First-principles data

[r²SCAN+rVV10] amorphous Ta2O5 with 4.7 OH per nm², reaction C3H9Si* + H2 → C3H10Si + H* at a full inhibitor layer of (dimethylamino)trimethylsilane (bound by SiMe3(NMe2) + H* → SiC3H9* + C2H7N; 3.9 per nm²), 1.27 nm² cell (remark: one patch of a glass that a learned potential made; the slab has a lower form): Bader charge of the reacting O atom at the transition state = -1.39 e, Bader charge of the reacting Si atom at the transition state = 2.97 e
[HSE06 on r²SCAN geometries] amorphous In-Zn oxide (In:Zn = 1:1), In atom (bonded to 5 O; to 4 O without the defect; 1.88 Å from the defect) at an O vacancy (charge +2; the missing O was bonded to 3 In; nearest metals In at 1.9 Å, In at 2.1 Å, In at 2.6 Å, Zn at 2.9 Å and Zn at 3.3 Å) (remark: such values missed their lab check, which had only other elements; a learned potential made the glass): quadrupole coupling C_Q of ¹¹⁵In = 377 MHz
[RPBE//rev-vdW-DF2] dissociation of adsorbed Ru(C2H4)Cl3 into adsorbed RuCl3 and C2H4 on the Al-terminated RuAl(100) surface (remark: the program warned about an electronic state): activation barrier from the adsorbed reactant = 1.34 eV
[r²SCAN+rVV10] one Mg atom on defect-free freestanding single-layer 1T-HfS2, where the atom settles on the sheet (remark: this method missed its lab check): distance from the sheet's mid-plane = 2.56 Å
[r²SCAN+rVV10] wurtzite-type Al0.75Sc0.25N with zinc substituted on 2.08% and silicon on 2.08% of the cation sites, σ = 0, Al34Sc12SiZnN48 SQS (one configuration), homogeneous P reversal, wurtzite → h-BN-like → inverted wurtzite: volume per cation site (at the transition state) = 21.36 Å³, c/a ratio (at the transition state) = 1.290, calculated band gap (at the transition state) = 2.36 eV
[LAK] Nb4KO6 (space group P4/mmm), r²SCAN geometry: mean Fermi velocity = 4.93 ×10⁵ m/s
[transition-state theory on rev-vdW-DF2 on r²SCAN+rVV10 geometries] ZrO2 in the amorphous state, one N2 molecule (remark: not checked against measurements; a learned potential made the glass; for the intact gas, which may also react with the glass; uncertain by an order of magnitude or more; a real film may be far more permeable; in some cells one of the path's saddles is unconfirmed, so the barrier may be too low, or a lower path may be missing): log10 of the permeability in mol/(m s Pa) (dilute gas, 25 °C, median over 5 cells) = -97.0, log10 of the permeability in mol/(m s Pa) (dilute gas, 200 °C, median over 5 cells) = -67.0, log10 of the permeability in mol/(m s Pa) (dilute gas, 400 °C, median over 5 cells) = -51.8
[optB88-vdW//rev-vdW-DF2] dissociation step O2* → 2O* on the Si-terminated t-WSi2(112) surface (remark: the same calculation in rev-vdW-DF2 missed its lab check; it probably has a faster way to split; no saddle, as the path falls straight to the products; a reactant or product has no intact minimum): energy of the proposed path's top relative to the gas-phase reactant = -3.03 eV
[DFT-r2SCAN] α-quartz SiO2 (space group P3221), B on Si's site next to a vacancy of O, charge 0, C1 symmetry, local vibrational mode: the 4th highest of 4, in a phonon gap (remark: may lie within the host's longitudinal optical band): share of the mode's kinetic energy (on a nearby Si, the higher in share of 2 such) = 0.28, share of the mode's kinetic energy (on an O 1.37 Å from the defect's B) = 0.22, share of the mode's kinetic energy (on the defect's B) = 0.17, share of the mode's kinetic energy (on a nearby Si, the lower in share of 2 such) = 0.14, share of the mode's kinetic energy (on an O 1.36 Å from the defect's B) = 0.09
[transition-state theory on r²SCAN+rVV10] otherwise H-covered Si(001)-2×1 with rebonded SB steps, reaction Sb(CH3)3(g) → Sb(CH3)2* + CH3* (dissociative adsorption) at two neighbouring rebonded atoms at a step's foot (bare Si and bare Si), 4.73 nm² cell (remark: this method missed its lab check on barriers): log10 of the rate constant of crossing the barrier in s⁻¹ (from the adsorbed state, 800 °C) = 6.5, log10 of the rate constant of crossing the barrier in s⁻¹ (from the adsorbed state, 1000 °C) = 7.4
[DFT-r2SCAN] wurtzite-type AlN with magnesium substituted on 16.7% and tantalum on 8.33% of the cation sites, (0001) epitaxial film, biaxial strain of -2%, alloy modelled by one Al36Mg8Ta4N48 SQS, spatially uniform P reversal passing through hexagonal BN-like layers (remark: the same calculation in r2SCAN+rVV10 missed its lab check; real films switch at far lower fields): intrinsic coercive field from the path's steepest slope (forward) = 39.9 MV/cm, intrinsic coercive field from the path's steepest slope (backward) = 38.5 MV/cm
[DD-RSH-CAM] AlAs, iron dopant on an aluminum site (remark: this method missed its lab check on levels): zero phonon line (electron capture at charge 0) = 1.35 eV, relaxation energy (electron capture at charge 0) = 0.14 eV, mean phonon energy (electron capture at charge 0) = 44 meV, lower bound on the Huang Rhys factor (electron capture at charge 0) = 3.2, classical barrier to nonradiative capture (electron capture at charge 0) = 2.57 eV, emission peak if radiative (electron capture at charge 0) = 1.21 eV
[rev-vdW-DF2] 0°-aligned WS2/WS2 bilayer (bottom layer AbA, top layer BcB), 1 GPa out-of-plane compression, bottom-to-top site notation, anions capitalized (remark: not checked against measurements): valence band maximum relative to the vacuum above = -5.515 eV, conduction band minimum relative to the vacuum above = -4.174 eV
[DFT-PBEsol] substitutional Te at the Σ5(310)[001] symmetric tilt grain boundary in fcc Cu, 1 Te atom per 0.20 nm² of GB, loaded normal to the GB at 0 K, lateral dimensions fixed, 40-site bicrystal, minimum width 3.6 Å, GB spacing 12 Å, strain relative to the clean bicrystal length, tension positive: normal stress (at 0% strain) = -6.8 GPa, normal stress (at 3% strain) = -1.0 GPa, normal stress (at 6% strain) = 4.0 GPa, normal stress (at 9% strain) = 8.1 GPa, normal stress (at 12% strain) = 11.0 GPa, normal stress (at 15% strain) = 12.1 GPa
[rev-vdW-DF2] Hf(NMe2)4 adsorbed on Ir(111), with a quarter layer of O in fcc hollows (2×2), molecular adsorption, coverage 0.98 nm⁻² (remark: not checked against measurements): adsorption energy (negative if bound) = -3.12 eV
[LDA on r²SCAN+rVV10 geometries] a free-standing (101) film of 5 cation layers cut from tetragonal (P42/nmc) HfO2, indexed on a 3.6 × 3.6 × 5.2 Å cell, with 4 × (O replaced by NH) on each face per 45 Å² cell (remark: not checked against measurements): energy of the crystal that it was cut from relative to the bulk monoclinic (P21/c) phase = 114.6 meV per cation
[RPBE//r²SCAN+rVV10] TiN(111) terminated by a full O overlayer where the next N plane would sit, with one H per three O, reaction O-H* + HfCpCl3 → O-Hf(C5H5)Cl2* + HCl (HfCpCl3 = trichloro(cyclopentadienyl)hafnium), in-plane cell area 0.93 nm² (remark: r2SCAN+rVV10 missed its lab check on barriers; a lower path may exist; other bonds change too): activation barrier (from the adsorbed state) = 1.57 eV, transition-state energy (relative to the separated reactants) = 1.63 eV
[r²SCAN+rVV10] interstitial F at the coincidence interface of Pnma NiSi(010) with two sheets of graphene, area per solute 1.13 nm², commensurate at 4:21 surface cells, twist angle of 12.6°, in-plane strains of 2.4% and 1% in the graphene (remark: not checked against measurements; an idealized interface, with no sites tried inside the graphene): segregation energy from an interstitial site in bulk NiSi (negative if bound) (most stable site) = -4.91 eV
[a mean-field microkinetic model on rev-vdW-DF2 (worse than guessing on published processes)] thermal ALD of Al3Sc on Al/Sc-terminated Al3Sc(111) from Sc(acac)3, then Al(C2H5)3, doses: 10 Pa for 2 s then 100 Pa for 10 s, with 5 s purges, acac: acetylacetonate (remark: this model missed its lab check; the model has no sink for the precursor's carbon, so any that stays limits growth; no growth of Al3Sc, with solid C favoured; that may be false, as this functional puts deposition too far uphill; not yet steady): net Al growth per cycle (300 °C) = 0.74 atoms/nm², net Sc growth per cycle (300 °C) = 0.00 atoms/nm²
[r²SCAN ΔSCF] In2O3 in the amorphous state, nearest metal to an H on metal at an O vacancy holding one H (charge +1) (remark: not checked against measurements; a learned potential made the glass; without the cell's charged background, about 0.2 eV higher per unit of positive charge; some sites include a lasting rearrangement of the glass): core-level In 3d binding-energy shift (relative to its element's mean in the defect-free film, mean over 12 sites where that is In) = 0.23 eV, core-level In 3d binding-energy shift (relative to its element's mean in the defect-free film, lowest of 12 sites where that is In) = -0.16 eV, core-level In 3d binding-energy shift (relative to its element's mean in the defect-free film, highest of 12 sites where that is In) = 0.56 eV, core-level In 3d binding-energy shift (relative to its element's mean in the defect-free film, mean over the 5 sites where it's bonded to 4 O and 1 H) = 0.29 eV, core-level In 3d binding-energy shift (relative to its element's mean in the defect-free film, mean over the 7 sites where it's bonded to 5 O and 1 H) = 0.18 eV
[HSE06 on r²SCAN geometries] low-density a-InGaZnO4 (ρ = 4.75 g/cm³), O atom (bonded to 2 In and 1 Ga at 1.84 to 2.14 Å), undefected host, quenched structure no. 1 (remark: such values missed their lab check; a learned potential made the glass): quadrupole coupling C_Q of ¹⁷O = 4.66 MHz
[rev-vdW-DF2] reaction Ru(C2H5)Cp(CO)2* → Ru(cyclo[CCHCHCHCH])(C2H5)(CO)2* + H* on Ru(10-11) (remark: this method missed its lab check): activation barrier from the adsorbed reactant = 0.27 eV, energy of the transition state relative to the gas-phase reactant = -3.09 eV
[RPBE//rev-vdW-DF2] TaI2* → TaI* + I* on the N-terminated ε-TaN(10-11) surface (remark: this method puts whole depositions too far uphill): reaction energy (each species adsorbed separately) = -0.47 eV
[ωB97M-V//ωB97X-D3(BJ)] gaseous GeEt2Cl2, name: dichlorodiethylgermane: Ge 4p share of the extra electron's orbital in the relaxed anion = 37 %, Cl 3p share of the extra electron's orbital in the relaxed anion = 28 %, Ge 4s share of the extra electron's orbital in the relaxed anion = 20 %, C 2p share of the extra electron's orbital in the relaxed anion = 8 %, root-mean-square radius of the extra electron's orbital in the relaxed anion = 2.1 Å